Computed values

Task: estimate the r2SCAN+rVV10 result for the etch step (*O)2SiF2 + CF3(g) → (*O)SiF2(CF3) + *O• (CF3• breaking the Si-O back bond, from the Si side) on (0001) surface of α-quartz SiO2 with 9.7 F per nm² (in-plane supercell area: 1.44 nm2).
Answer: bond length of the newly formed Si–C bond in the product state 1.92 angstrom

Task: estimate the binary-encounter-Bethe (BEB) theory on G0W0 levels//ωB97X-D3(BJ) result for gaseous W(CO)5(CNMe) (name: pentacarbonyl(methyl isocyanide)tungsten) (remark: not checked against measurements).
Answer: Maxwellian EII rate coefficient at kT_e = 2 eV 1.6e-15 m³/s, Maxwellian EII rate coefficient at kT_e = 3 eV 8.7e-15 m³/s, Maxwellian EII rate coefficient at kT_e = 5 eV 4.3e-14 m³/s and Maxwellian EII rate coefficient at kT_e = 10 eV 2e-13 m³/s